First-principles data

crystal & symmetry & case & functional & remark & result \\
\hline
monoclinic Mg$_{2}$Ra$_{2}$SbPH$_{2}$ & Pm, #6 & - & HSE06 hybrid DFT & doubtful & hole mass (harmonic mean over directions) 0.572 m_e \\
tetragonal TlKTe$_{2}$ & I4/mcm, #140 & - & r2SCAN meta-GGA & doubtful: the gap is so narrow that the bands may be inverted & hole mass (harmonic mean over directions) 0.637 m_e \\
monoclinic V$_{2}$O$_{5}$ & P2$_{1}$/c, #14 & nanosheet, 2 ML & r²SCAN+D3(BJ) & doubtful & hole mass (harmonic mean over directions) 6.315 m_e \\
rhombohedral Al$_{3}$Ra$_{2}$BaSi$_{3}$H$_{3}$ & R3, #146 & - & HLE17 & doubtful & hole mass (harmonic mean over directions) 0.761 m_e \\
hexagonal SnAt$_{2}$ & P6$_{3}$mc, #186 & nanosheet, 3 ML & DFT-LDA & - & hole mass (harmonic mean over directions) 1.395 m_e \\
rhombohedral ScHI$_{2}$ & R3m, #160 & - & r2SCAN meta-GGA & - & hole mass (harmonic mean over directions) 1.185 m_e \\
monoclinic GaInSe$_{3}$ & Cc, #9 & - & DFT (PBEsol) & - & hole mass (harmonic mean over directions) 0.245 m_e; shear modulus (Hill average) 16.15 GPa; Young's modulus (Hill average) 40.89 GPa; Poisson's ratio (Hill average) 0.266; longitudinal speed of sound in a polycrystal 3.095 km/s; transverse speed of sound in a polycrystal 1.747 km/s \\
rhombohedral BiScSrBaO$_{6}$ & R3, #146 & - & r2SCAN meta-GGA & doubtful & hole mass (harmonic mean over directions) 2.524 m_e \\
tetragonal CdRb$_{2}$F$_{4}$ & I4/mmm, #139 & - & r2SCAN meta-GGA & - & hole mass (harmonic mean over directions) 1.006 m_e \\
monoclinic GeSb$_{2}$Se$_{4}$ & Cm, #8 & - & r²SCAN+rVV10 & doubtful: the gap is so narrow that the bands may be inverted & hole mass (harmonic mean over directions) 0.187 m_e \\
monoclinic AgSrO$_{2}$ & C2/m, #12 & - & HSE06 hybrid DFT & - & hole mass (harmonic mean over directions) 0.882 m_e \\
tetragonal Mg$_{2}$SeTe & P4/mmm, #123 & - & HSE06 hybrid DFT & doubtful & hole mass (harmonic mean over directions) 0.360 m_e \\